Crystal & Case & Method & Distance from the Sb atom to its nearest neighbour, Pb (charge -1) [Å] & Displacement of the Sb atom from the lattice site (charge -1) [Å] \\
\hline
B1 PbSe & Sb at the Se position (SbSe) & HSE06 & 3.00 & 0.06 \\